Within r2SCAN, tetragonal Zr4PdGa [P4/mcc, #124] is found to have a Zr 4d partial density of states at the Fermi level per eV per Zr atom of 0.83, a Pd 4d partial density of states at the Fermi level per eV per Pd atom of 0.14, a Ga 4s partial density of states at the Fermi level per eV per Ga atom of 0.023 and a Ga 4p partial density of states at the Fermi level per eV per Ga atom of 0.33.
Within r2SCAN, La3NpP2N8 [P-3m1] is found to have a 5d orbital population per La atom (occupied states) of 1.3, a DOS-weighted average of E − E_VBM over occupied La 5d states of -3.51 eV, a 4f orbital population per La atom (occupied states) of 0.2, a DOS-weighted average of E − E_VBM over occupied La 4f states of -2.50 eV, a 6d orbital population per Np atom (occupied states) of 1.9 and a DOS-weighted average of E − E_VBM over occupied Np 6d states of -5.02 eV.
Within r2SCAN+rVV10 shifted to the HSE06 gap, monoclinic AgCrO4 [P2_1/c, #14] is found to have a principal refractive index at 589 nm (axis inclined 9° to c) of 1.52, a b-axis refractive index at 589 nm of 2.28 and a n(589 nm) nearly ⊥ bc of 2.64.
Within HSE06, triclinic Zr2ON2 [P1, #1] is found to have a computed Eg (direct) of 2.91 eV and a computed Eg (with SOC) of 2.80 eV.
Within r2SCAN, tetragonal Au2Ga2Bi [I4/mmm, #139] is found to have a plasma frequency of 7.19 eV, a vF,rms of 10.1 ×10⁵ m/s, a bulk resistivity × electron mean free path of 10.7 ×10⁻¹⁶ Ω m², a minimum plasma energy ħω_p of 5.97 eV, a maximum Drude plasma frequency of 7.73 eV and a ρλ along the most favorable axis of 9.54 ×10⁻¹⁶ Ω m².
Within r2SCAN, tetragonal Sc4Sb2N [I4/mmm, #139] is found to have a net spin moment of 0.18 μB per atom.
Within r2SCAN+U, rhombohedral Cs2U(BO3)2 [R-3m, #166] is found to have a magnetic moment on the uranium atom of 1.70 μ_B.
tetragonal Li2EuGeSe4 [I-42m, #121] was studied in r2SCAN, where its hydrostatic pressure coefficient of the energy gap equals -30.6 meV/GPa, its computed dE_g/d ln V equals 1.14 eV, its computed dE_g^dir/d ln V equals 1.06 eV, its log-log slope of magnetic moment versus volume equals 0.02 and its bulk modulus under hydrostatic loading equals 37.2 GPa.